Compound & Symmetry & Functional & Formation energy [eV per atom] \\
\hline
cesium erbium zinc oxide CsErZnO3 & Cmcm & r²SCAN & -2.50 \\
calcium titanium tin oxide CaTi2SnO6 & Pmn21 & HSE & -2.75 \\